Computed values

r2SCAN predicts that NdNiSn (space group Pnma, #62) has a ΔEf of -0.65 eV atom⁻¹. r2SCAN gives Pd8Sn2As (space group P4/mmm, #123) a ΔEf of -0.49 eV atom⁻¹. r2SCAN gives YPdAl2 (space group Cmcm, #63) a ΔEf of -0.83 eV atom⁻¹. r2SCAN+rVV10 gives PtInCl7 (space group C222, #21) a ΔEf of -0.99 eV atom⁻¹. PBE predicts that TaPt (space group Cmcm, #63) has a ΔEf of -0.56 eV atom⁻¹. In experiments on Ni3B (Pnma), the formation enthalpy is -88.9 kJ/mol, or -0.23 eV/atom (orthorhombic, 298 K). r2SCAN predicts that Ni3B (space group Pnma, #62) has a ΔEf of -0.24 eV atom⁻¹. r2SCAN+rVV10 predicts that PbLaBiO6 (space group P312, #149) has a ΔEf of -1.80 eV atom⁻¹. r2SCAN gives K2CuF4 (space group Cmce, #64) a ΔEf of -2.56 eV atom⁻¹.